Zr$_{3}$Ge$_{3}$N$_{8}$ (Imm2), -1% [001] uniaxial strain | MACE-MPA-0 (machine-learned potential) | atomic volume: 12.4 A^3/atom
FeCo$_{3}$ (Pm-3m) | GGA-PBEsol | atomic volume: 10.6 A^3/atom
Cd4SeTe3 (Cm), -2.4% biaxial strain in the (100) plane | Stillinger-Weber (force field) | atomic volume: 31.3 A^3/atom
SbGa$_{3}$P$_{4}$ (R3m) | PBE+D3(BJ) | atomic volume: 22.5 A^3/atom